First-principles data

Task: estimate the rVV10 result for CH5NO2 (space group Pc) (at 1 GPa) (remark: without LO-TO splitting).
Answer: highest optical phonon frequency at Γ 3152 cm-1

Task: estimate the r²SCAN+D3(BJ)-ATM result for Rh2Ga2Ge (space group P-3m1).
Answer: formation energy per atom -0.5 eV/atom

Task: estimate the r²SCAN+D3(BJ)-ATM result for lithium niobite (LiNbO2) (-3% uniaxial deformation along [11-20]).
Answer: static k value 14

Task: estimate the MACE-MPA-0 (machine-learned potential) result for SrPb2BaO4 (space group #65) (remark: doubtful: the cell and its end members may not have kept one structure).
Answer: mixing enthalpy with respect to Cmmm Ba3SrO4 and Cmmm Pb3SrO4 -21.72 meV per atom

Task: estimate the PET-OMat-S (machine-learned potential) result for NbTiPb2O6 (space group #123).
Answer: c44 64.22 GPa, ν_VRH 0.311, vL (polycrystal) 5.783 km s⁻¹, polycrystalline shear wave velocity 3.031 km s⁻¹ and Debye temperature (elastic) 426.3 K

Task: estimate the ωB97X result for HgCdZn2S3Se (space group #38) ((100) in-plane biaxial strain of +2.25%).
Answer: computed VBM–CBM gap 5.8 eV

Q: What does LDA give for CuPtMo6 (space group #200)?
A: The DOS near EF (about ±0.2 eV) is 0.793 states/eV per atom.

Task: estimate the r²SCAN result for GeSi3 (space group #122) (+3% uniaxial deformation along [100]).
Answer: strain-induced change in total energy 7.537 meV per atom and stress along the uniaxial loading direction (positive for tension) 3.954 GPa